Calculated properties

| compound | symmetry | case | method | remark | result |
|---|---|---|---|---|---|
| In4AlP5 | I-4m2 | - | GFN1-xTB (tight binding) | - | softest optical mode frequency at q = 0 (negative if unstable) 47.59 1/cm |
| Li4NCl | R-3m | +1.5% biaxial strain in the (10-10) plane | PBEsol | - | softest optical mode frequency at q = 0 (negative if unstable) 128.5 1/cm; mean clamped-ion dielectric constant 4.098; n∞ (orientational average) 2.024 |
| Cd7HgSeTe7 | Pmm2 | - | Stillinger-Weber (force field) | - | softest optical mode frequency at q = 0 (negative if unstable) 46.41 1/cm |
| LiNbPtZn | F-43m | - | N12 | - | softest optical mode frequency at q = 0 (negative if unstable) 180.7 1/cm; refractive index difference ne − no 0.000 |
| YNi3Si2 | P6/mmm | - | MACE-MPA-0 (machine-learned potential) | - | softest optical mode frequency at q = 0 (negative if unstable) 71.72 1/cm |
| Co3Cu3Sn2 | Pmmm | - | PET-OMat-S (machine-learned potential) | - | softest optical mode frequency at q = 0 (negative if unstable) 78.16 1/cm |
| WNi8 | I4/mmm | - | MACE-MPA-0 (machine-learned potential) | - | softest optical mode frequency at q = 0 (negative if unstable) 124.2 1/cm |
| Ta2MnFeIr2Al2 | P-4m2 | - | r2SCAN | - | softest optical mode frequency at q = 0 (negative if unstable) 117.4 1/cm |
| Cs2CuRhF6 | Fm-3m | - | LDA+U | - | softest optical mode frequency at q = 0 (negative if unstable) 79.08 1/cm |
| Ag12CuIn3 | P4/mmm | - | PET-OMAD-S (machine-learned potential) | - | softest optical mode frequency at q = 0 (negative if unstable) 38.46 1/cm |
| CoPt3 | P4/mmm | - | PET-OMat-S (machine-learned potential) | - | softest optical mode frequency at q = 0 (negative if unstable) 77.57 1/cm |
| RuPb2 | P4/mmm | - | LDA | - | softest optical mode frequency at q = 0 (negative if unstable) 53.71 1/cm |
| Sr2PdLiAs2 | P-6m2 | - | PET-MAD-S 1.6 (machine-learned potential) | - | softest optical mode frequency at q = 0 (negative if unstable) 75.30 1/cm |
| Cu4In3 | I4/mmm | - | MACE-MPA-0 (machine-learned potential) | - | softest optical mode frequency at q = 0 (negative if unstable) 27.92 1/cm |
| Lu5CSe4 | I4/m | - | PBEsol | - | softest optical mode frequency at q = 0 (negative if unstable) 68.06 1/cm |
| MgHfTiAg | P4mm | - | PBEsol | - | softest optical mode frequency at q = 0 (negative if unstable) 97.04 1/cm; spectral reflectance at 589 nm 60.52 %; refractive index at 589 nm 3.018; extinction coefficient κ (λ = 589 nm) 3.800; refractive index at 193 nm 0.917; extinction coefficient κ (λ = 193 nm) 2.045 |
| KSrSb | P4/nmm | - | PET-OMAD-S+D3(BJ) (machine-learned potential) | - | softest optical mode frequency at q = 0 (negative if unstable) 41.04 1/cm |
| NaBaVF6 | P312 | - | LDA | - | softest optical mode frequency at q = 0 (negative if unstable) -39.60 1/cm |
| Ta3W2Mo3 | Imm2 | - | PET-MAD-S 1.6 (machine-learned potential) | - | softest optical mode frequency at q = 0 (negative if unstable) 82.01 1/cm |
| AlGa | R-3m | -1.5% isotropic strain within the (0001) plane | PBEsol | doubtful: the k-mesh, or the interpolation on it, may be too coarse | softest optical mode frequency at q = 0 (negative if unstable) 84.22 1/cm |
| Hg4ZnSe4Te | Imm2 | - | Stillinger-Weber (force field) | - | softest optical mode frequency at q = 0 (negative if unstable) 35.82 1/cm |
| C3H5N3O8 | Cmc2_1 | pressurized to 2 GPa | rVV10 | - | softest optical mode frequency at q = 0 (negative if unstable) 32.21 1/cm |
| LaCoSb | I4_1md | - | PBEsol | - | softest optical mode frequency at q = 0 (negative if unstable) 38.43 1/cm |
| VNi2Al | P4/mmm | -1% isotropic strain within the (001) plane | r2SCAN | - | softest optical mode frequency at q = 0 (negative if unstable) 167.1 1/cm |